{"compound": "bcc Mo Σ19 (116)[1-10] symmetric tilt grain boundary containing Ni", "system": "most open Mo substitutional site, solute coverage 1/0.61 nm⁻²", "method": "r2SCAN", "remark": "this method missed its lab check", "segregation energy from a substitutional site in bulk Mo (negative if bound) [eV]": -0.26}